amorphous InGaZnO4 quenched at 3 K/ps, Ga atom (neighbours O at 1.87, 1.90 and 1.92 Å; H at 1.53 Å; nearest metal Ga at 2.96 Å; 1.53 Å from the defect) at an O vacancy holding one H (charge -1; as H on metal; the missing O was bonded to 3 Ga; nearest metals Ga at 1.9 Å, Ga at 2.4 Å, Ga at 2.5 Å, Ga at 2.7 Å and Zn at 3.4 Å)
functional: DFT-r2SCAN
remark: not checked against measurements; a learned potential made the glass; it may ionize in a larger cell; metals trap two of the electrons, and in HSE06 such forms are almost never as stable as charge +1; without the cell's charged background, about 0.2 eV higher per unit of positive charge; with the core hole its sign may differ
initial-state ΔBE(Ga 1s) vs. the Ga mean in the defect-free film: 0.23 eV
defect-induced initial-state shift in the Ga 1s binding energy of the same atom: -0.09 eV